Simulation summary

- Sc5Si2Se2 (Cmce): DFT-r2SCAN TDDFT absorption depth at 30.4 nm 9.3 nm, TDDFT absorption depth at 58.4 nm 45.6 nm, R(30.4 nm) from TDDFT 2.13 %, R(58.4 nm) from TDDFT 3.9 %, α⁻¹(30.4 nm)/α⁻¹(58.4 nm) 0.204
- monoclinic BaMn2O11Ru4 (C2/c): DFT-r2SCAN TDDFT absorption depth at 30.4 nm 13.8 nm, TDDFT absorption depth at 58.4 nm 5.0 nm, R(30.4 nm) from TDDFT 1.69 %, R(58.4 nm) from TDDFT 16.6 %
- EuIrZn2 (Cmcm): DFT-r2SCAN TDDFT absorption depth at 30.4 nm 16.4 nm, TDDFT absorption depth at 58.4 nm 13.8 nm, R(30.4 nm) from TDDFT 1.1 %, R(58.4 nm) from TDDFT 2.84 %
- triclinic Ir3O12Sr4Zn (P-1): DFT-r2SCAN TDDFT absorption depth at 30.4 nm 12.6 nm, TDDFT absorption depth at 58.4 nm 8.8 nm, R(30.4 nm) from TDDFT 2.51 %, R(58.4 nm) from TDDFT 6.2 %
- BaRh2Si9 (C2/c): DFT-r2SCAN TDDFT absorption depth at 30.4 nm 46.3 nm, TDDFT absorption depth at 58.4 nm 17.0 nm, R(30.4 nm) from TDDFT 0.43 %, R(58.4 nm) from TDDFT 10.2 %
- cubic NbRu2Tb (Fm-3m): DFT-r2SCAN TDDFT absorption depth at 30.4 nm 10.1 nm, TDDFT absorption depth at 58.4 nm 11.0 nm, R(30.4 nm) from TDDFT 2.97 %, R(58.4 nm) from TDDFT 9.5 %
- Lu6WO12 (R-3): DFT-r2SCAN TDDFT absorption depth at 30.4 nm 6.4 nm, TDDFT absorption depth at 58.4 nm 10.9 nm, R(30.4 nm) from TDDFT 5.32 %, R(58.4 nm) from TDDFT 4.6 %
- Hf2VFeAl2 (Amm2): DFT-r2SCAN TDDFT absorption depth at 30.4 nm 11.9 nm, TDDFT absorption depth at 58.4 nm 29.0 nm, R(30.4 nm) from TDDFT 1.04 %, R(58.4 nm) from TDDFT 6.6 %
- monoclinic Cu2MgSe3SiTe (Cm): DFT-r2SCAN TDDFT absorption depth at 30.4 nm 76.6 nm, TDDFT absorption depth at 58.4 nm 25.1 nm, R(30.4 nm) from TDDFT 0.12 %, R(58.4 nm) from TDDFT 4.5 %
- orthorhombic LuMnSi (Pnma): DFT-r2SCAN TDDFT absorption depth at 30.4 nm 14.3 nm, TDDFT absorption depth at 58.4 nm 38.4 nm, R(30.4 nm) from TDDFT 1.05 %, R(58.4 nm) from TDDFT 3.76 %
- tetragonal AgAlCd2S4 (I-42m): DFT-r2SCAN TDDFT absorption depth at 30.4 nm 31.0 nm, TDDFT absorption depth at 58.4 nm 17.5 nm, R(30.4 nm) from TDDFT 0.25 %, R(58.4 nm) from TDDFT 4.3 %
- PbCu2SiS4 (P3221): DFT-r2SCAN TDDFT absorption depth at 30.4 nm 36.7 nm, TDDFT absorption depth at 58.4 nm 13.6 nm, R(30.4 nm) from TDDFT 0.25 %, R(58.4 nm) from TDDFT 8.3 %
- FeSi-type RuSi (P213): DFT-r2SCAN TDDFT absorption depth at 30.4 nm 22.7 nm, TDDFT absorption depth at 58.4 nm 7.7 nm, R(30.4 nm) from TDDFT 0.94 %, R(58.4 nm) from TDDFT 32.4 %
- cubic Fe4MnO8Zn (F-43m): DFT-r2SCAN TDDFT absorption depth at 30.4 nm 14.5 nm, TDDFT absorption depth at 58.4 nm 7.7 nm, R(30.4 nm) from TDDFT 1.27 %, R(58.4 nm) from TDDFT 11.4 %
- Be2Si2AsP3 (C2): DFT-r2SCAN TDDFT absorption depth at 30.4 nm 184.3 nm, TDDFT absorption depth at 58.4 nm 38.1 nm, R(30.4 nm) from TDDFT 0.22 %, R(58.4 nm) from TDDFT 10.6 %, α⁻¹(30.4 nm)/α⁻¹(58.4 nm) 4.8
- tetragonal AlLiSe2 (I-42d): DFT-r2SCAN TDDFT absorption depth at 30.4 nm 367.0 nm, TDDFT absorption depth at 58.4 nm 32.7 nm, R(30.4 nm) from TDDFT 0.13 %, R(58.4 nm) from TDDFT 3.9 %, α⁻¹(30.4 nm)/α⁻¹(58.4 nm) 11.2